formula & symmetry & theory & energy released on O$_{2}$ uptake [eV per molecule] & O$_{2}$ uptake by weight in the first reaction step [%] \\
\hline
K2NiAs2 & Cmcm & r²SCAN+rVV10 & 6.58 & 4.2 \\